HfBr4 adsorbed on α-cristobalite SiO2(101) with 4.9 single silanols per nm², coverage 0.61 per nm², intact by rev-vdW-DF2//r²SCAN+rVV10 (remark: the same calculation in r2SCAN+rVV10 missed its lab check) → E_ads (negative for stable adsorption) -0.84 eV